Calculated properties

| Formula | Space group | Method | Computed least direct gap [eV] |
|---|---|---|---|
| In3AsTe2Br2 | P3m1 | HSE06 hybrid DFT | 1.66 |